DFT results

Compound & Space group & Method & Result \\
\hline
monoclinic KNa₃Al₄Se₆ & C2/m & r2SCAN+rVV10 & average QTAIM atomic volume of K 21.5 Å3; average QTAIM atomic volume of Na 9.6 Å3; average QTAIM atomic volume of Al 9.5 Å3; average QTAIM atomic volume of Se 40.7 Å3 \\
monoclinic CsAcTiO₄ & P2₁/m & r2SCAN & principal component of the electric field gradient at the titanium site -6.15 ×10²¹ V/m²; ηQ(Ti) 0.04; Ti NQCC (absolute value) 36.7 MHz; highest ν_NQR(Ti) 7.87 MHz \\